Task: estimate the DFT-r2SCAN result for orthorhombic scandium oxide (ScO) (space group Pmmn).
Answer: plasma energy ħω_p along a 2.8 eV, plasma frequency along the b axis 1.5 eV and c-axis plasma frequency 2.4 eV

Task: estimate the PBEsol + SOC result for hexagonal iridium boride (Ir2B3) (space group P63/mmc).
Answer: intraband plasma frequency Ωp 4.0 eV, RMS Fermi speed 0.54 ×10⁶ m/s, total density of states at EF (spin up + spin down) 0.22 per eV per atom, electron–phonon mass-enhancement parameter λ 0.66, transport electron-phonon coupling constant 0.80 and median phonon energy weighted by α_tr²F(ω)/ω 11 meV

Task: estimate the DFT-PBEsol result for monoclinic zirconium arsenide (Zr7As4) (space group C2/m).
Answer: intraband plasma frequency Ωp 2.1 eV, RMS Fermi speed 0.21 ×10⁶ m/s, total density of states at EF (spin up + spin down) 0.73 per eV per atom, electron–phonon mass-enhancement parameter λ 0.45, transport electron-phonon coupling constant 0.46 and median phonon energy weighted by α_tr²F(ω)/ω 17 meV

Q: What does DFT-PBEsol give for tetragonal Sr2CoOsO6?
A: The plasma frequency per spin channel is 1.6 eV, the density of states at the Fermi level per spin is 0.24 per eV per atom, the electron–phonon coupling constant λ for each spin channel is 0.33 and the transport EPC parameter in each spin channel is 0.43.

Task: estimate the PBEsol + SOC result for hexagonal LaPdTl intermetallic (space group P-62m).
Answer: plasma energy ħω_p along a 2.5 eV and c-axis plasma frequency 3.5 eV

Q: What does DFT-r2SCAN give for orthorhombic SrPdZn intermetallic (space group Pnma)?
A: The intraband plasma frequency Ωp is 4.3 eV, the RMS Fermi speed is 0.65 ×10⁶ m/s, the total density of states at EF (spin up + spin down) is 0.37 per eV per atom, the electron–phonon mass-enhancement parameter λ is 0.26, the transport electron-phonon coupling constant is 0.25 and the median phonon energy weighted by α_tr²F(ω)/ω is 11 meV.

Q: What does DFT-r2SCAN give for BaCuIn3 (space group I4mm)?
A: The intraband plasma frequency Ωp is 5.4 eV, the RMS Fermi speed is 0.87 ×10⁶ m/s, the total density of states at EF (spin up + spin down) is 0.39 per eV per atom, the electron–phonon mass-enhancement parameter λ is 0.39, the transport electron-phonon coupling constant is 0.37 and the median phonon energy weighted by α_tr²F(ω)/ω is 9.9 meV.

Q: What does DFT-r2SCAN give for orthorhombic scandium nickel silicide (ScNi4Si) (space group Cmmm)?
A: The intraband plasma frequency Ωp is 4.6 eV, the RMS Fermi speed is 0.41 ×10⁶ m/s, the total density of states at EF (spin up + spin down) is 0.60 per eV per atom, the electron–phonon mass-enhancement parameter λ is 0.30, the transport electron-phonon coupling constant is 0.29 and the median phonon energy weighted by α_tr²F(ω)/ω is 20 meV.

Task: estimate the DFT-r2SCAN result for tetragonal ZrGa intermetallic (space group I41/amd).
Answer: intraband plasma frequency Ωp 3.3 eV, RMS Fermi speed 0.41 ×10⁶ m/s, ω_log 17 meV, Allen–Dynes root-mean-square phonon frequency ω2 19 meV, λ⟨ω²⟩ 94 meV² and energy below which phonons contribute 50% of the EPC constant λ 17 meV

Q: What does PBEsol + SOC give for orthorhombic TaMo3 intermetallic (space group Immm)?
A: The intraband plasma frequency Ωp is 7.2 eV, the RMS Fermi speed is 0.83 ×10⁶ m/s, the ω_log is 22 meV, the Allen–Dynes root-mean-square phonon frequency ω2 is 24 meV, the λ⟨ω²⟩ is 140 meV² and the energy below which phonons contribute 50% of the EPC constant λ is 24 meV.

Q: What does PBEsol + SOC give for HfZr2N3 (space group P-3m1)?
A: The intraband plasma frequency Ωp is 8.3 eV, the RMS Fermi speed is 0.98 ×10⁶ m/s, the total density of states at EF (spin up + spin down) is 0.32 per eV per atom, the electron–phonon mass-enhancement parameter λ is 0.67, the transport electron-phonon coupling constant is 0.85 and the median phonon energy weighted by α_tr²F(ω)/ω is 25 meV.

Task: estimate the DFT-r2SCAN result for tetragonal lanthanum gold silicide (LaAu2Si2) (space group I4/mmm).
Answer: plasma energy ħω_p along a 4.9 eV and c-axis plasma frequency 4.9 eV

Q: What does PBEsol + SOC give for tetragonal calcium platinum copper silicide (Ca2Pt3CuSi4) (space group P-4m2)?
A: The intraband plasma frequency Ωp is 4.5 eV, the RMS Fermi speed is 0.59 ×10⁶ m/s, the ω_log is 12 meV, the Allen–Dynes root-mean-square phonon frequency ω2 is 20 meV, the λ⟨ω²⟩ is 200 meV² and the energy below which phonons contribute 50% of the EPC constant λ is 10 meV.

Q: What does DFT-r2SCAN give for rhombohedral molybdenum boride (MoB3) (space group R-3m)?
A: The plasma energy ħω_p along a is 3.0 eV and the c-axis plasma frequency is 3.1 eV.

Task: estimate the DFT-r2SCAN result for tetragonal Zr2Pd2CuAgIn2 (space group P-4m2).
Answer: plasma energy ħω_p along a 3.7 eV and c-axis plasma frequency 3.5 eV

Q: What does DFT-r2SCAN give for MoNiP (space group P-62m)?
A: The plasma energy ħω_p along a is 2.7 eV and the c-axis plasma frequency is 2.7 eV.

Task: estimate the PBEsol + SOC result for TiSb2 (space group I4/mcm).
Answer: intraband plasma frequency Ωp 1.6 eV, RMS Fermi speed 0.33 ×10⁶ m/s, total density of states at EF (spin up + spin down) 0.20 per eV per atom, electron–phonon mass-enhancement parameter λ 0.10, transport electron-phonon coupling constant 0.11 and median phonon energy weighted by α_tr²F(ω)/ω 15 meV

Task: estimate the PBEsol + SOC result for rocksalt LaSb (space group Fm-3m).
Answer: intraband plasma frequency Ωp 1.6 eV, RMS Fermi speed 0.47 ×10⁶ m/s, ω_log 13 meV, Allen–Dynes root-mean-square phonon frequency ω2 14 meV, λ⟨ω²⟩ 19 meV² and energy below which phonons contribute 50% of the EPC constant λ 16 meV

Q: What does DFT-PBEsol give for trigonal manganese gallium silicide (Mn2Ga2Si) (space group P-3m1)?
A: The Drude plasma energy ħω_p in the majority-spin channel is 3.3 eV, the majority-spin DOS at EF is 0.59 per eV per atom, the λep for majority-spin carriers is 0.63, the spin-resolved λtr for the majority channel is 0.73, the spin-resolved plasma frequency (minority channel) is 2.5 eV and the density of states at the Fermi energy in the minority spin channel is 0.19 per eV per atom.

Q: What does DFT-r2SCAN give for cubic yttrium rhodium carbide (YRh3C) (space group Pm-3m)?
A: The intraband plasma frequency Ωp is 2.0 eV, the RMS Fermi speed is 0.47 ×10⁶ m/s, the ω_log is 16 meV, the Allen–Dynes root-mean-square phonon frequency ω2 is 25 meV, the λ⟨ω²⟩ is 78 meV² and the energy below which phonons contribute 50% of the EPC constant λ is 16 meV.

Q: What does DFT-r2SCAN give for tetragonal VWMo intermetallic (space group I4mm)?
A: The plasma energy ħω_p along a is 7.0 eV and the c-axis plasma frequency is 6.6 eV.

Q: What does DFT-r2SCAN give for tetragonal TbCu4Al8 intermetallic (space group I4/mmm)?
A: The intraband plasma frequency Ωp is 4.6 eV, the RMS Fermi speed is 0.70 ×10⁶ m/s, the total density of states at EF (spin up + spin down) is 0.24 per eV per atom, the electron–phonon mass-enhancement parameter λ is 0.25, the transport electron-phonon coupling constant is 0.25 and the median phonon energy weighted by α_tr²F(ω)/ω is 21 meV.

Q: What does DFT-r2SCAN give for TaNb2Mo3 (space group P4/mmm)?
A: The intraband plasma frequency Ωp is 7.9 eV, the RMS Fermi speed is 0.85 ×10⁶ m/s, the ω_log is 20 meV, the Allen–Dynes root-mean-square phonon frequency ω2 is 22 meV, the λ⟨ω²⟩ is 140 meV² and the energy below which phonons contribute 50% of the EPC constant λ is 23 meV.

Task: estimate the PBEsol + SOC result for Ca2Pt3ZnSi4 (space group P-4m2).
Answer: plasma energy ħω_p along a 5.5 eV and c-axis plasma frequency 3.5 eV

Task: estimate the DFT-r2SCAN result for cubic AgAuZn2 intermetallic (space group Fm-3m).
Answer: intraband plasma frequency Ωp 9.3 eV, RMS Fermi speed 1.49 ×10⁶ m/s, total density of states at EF (spin up + spin down) 0.23 per eV per atom, electron–phonon mass-enhancement parameter λ 0.45, transport electron-phonon coupling constant 0.49 and median phonon energy weighted by α_tr²F(ω)/ω 7.1 meV

Q: What does DFT-r2SCAN give for orthorhombic SrAg2 intermetallic (space group Imma)?
A: The plasma energy ħω_p along a is 5.0 eV, the plasma frequency along the b axis is 4.1 eV and the c-axis plasma frequency is 4.5 eV.

Q: What does DFT-PBEsol give for Cu3Au-type Ni3Pt?
A: The Drude plasma energy ħω_p in the majority-spin channel is 4.9 eV, the majority-spin DOS at EF is 0.30 per eV per atom, the λep for majority-spin carriers is 0.12, the spin-resolved λtr for the majority channel is 0.11, the spin-resolved plasma frequency (minority channel) is 4.6 eV and the density of states at the Fermi energy in the minority spin channel is 1.61 per eV per atom.

Q: What does DFT-r2SCAN give for orthorhombic yttrium germanide (YGe2) (space group Cmmm)?
A: The intraband plasma frequency Ωp is 3.6 eV, the RMS Fermi speed is 0.63 ×10⁶ m/s, the total density of states at EF (spin up + spin down) is 0.27 per eV per atom, the electron–phonon mass-enhancement parameter λ is 0.60, the transport electron-phonon coupling constant is 0.66 and the median phonon energy weighted by α_tr²F(ω)/ω is 9.8 meV.

Q: What does DFT-r2SCAN give for tetragonal MoRh2Zn intermetallic (space group P4/mmm)?
A: The intraband plasma frequency Ωp is 6.5 eV, the RMS Fermi speed is 0.63 ×10⁶ m/s, the total density of states at EF (spin up + spin down) is 0.57 per eV per atom, the electron–phonon mass-enhancement parameter λ is 0.50, the transport electron-phonon coupling constant is 0.53 and the median phonon energy weighted by α_tr²F(ω)/ω is 17 meV.

Q: What does DFT-r2SCAN give for CrB-type YSi?
A: The intraband plasma frequency Ωp is 3.8 eV, the RMS Fermi speed is 0.50 ×10⁶ m/s, the total density of states at EF (spin up + spin down) is 0.47 per eV per atom, the electron–phonon mass-enhancement parameter λ is 0.26, the transport electron-phonon coupling constant is 0.31 and the median phonon energy weighted by α_tr²F(ω)/ω is 20 meV.

Task: estimate the PBEsol + SOC result for hexagonal hafnium palladium arsenide (HfPdAs) (space group P-62m).
Answer: intraband plasma frequency Ωp 2.7 eV, RMS Fermi speed 0.32 ×10⁶ m/s, total density of states at EF (spin up + spin down) 0.46 per eV per atom, electron–phonon mass-enhancement parameter λ 0.56, transport electron-phonon coupling constant 0.57 and median phonon energy weighted by α_tr²F(ω)/ω 11 meV

Task: estimate the DFT-r2SCAN result for La3Pd3Ge (space group Imm2).
Answer: plasma energy ħω_p along a 3.0 eV, plasma frequency along the b axis 3.1 eV and c-axis plasma frequency 2.2 eV